Simulation summary

Within r2SCAN, ZnAg2Cs3F9 in P4/mmm is found to have an interband ε2 (0.5 eV) of 19, an interband ε2 (0.75 eV) of 5.6, an interband ε2 (1 eV) of 3.6, an interband ε2 (1.25 eV) of 2.3, an interband ε2 (1.5 eV) of 0.75 and an interband ε2 (2 eV) of 0.31.
Within r2SCAN, Ag2Pd2Ca5 in Cmce is found to have an interband ε2 (3 eV) of 5.3 and an interband ε2 (5 eV) of 3.1.
Within r2SCAN, Sc4Co2NiGa in R-3m is found to have an interband ε2 (3 eV) of 13 and an interband ε2 (5 eV) of 9.3.
Within r2SCAN, Zn2Rh2LaB in P4/mmm is found to have an interband ε2 (0.5 eV) of 48, an interband ε2 (0.75 eV) of 34, an interband ε2 (1 eV) of 36, an interband ε2 (1.25 eV) of 29, an interband ε2 (1.5 eV) of 19 and an interband ε2 (2 eV) of 17.